Computed values

| formula | system | method | remark | segregation energy from a substitutional site in bulk RhAl (negative if bound) [eV] |
|---|---|---|---|---|
| Σ3 (112)[1-10] symmetric tilt CSL boundary in CsCl-type RhAl with Rh substituted by Mn | substituted for Rh where the boundary is most open, one solute atom per 0.87 nm² of grain boundary | DFT (r2SCAN) | not checked against measurements | -0.17 |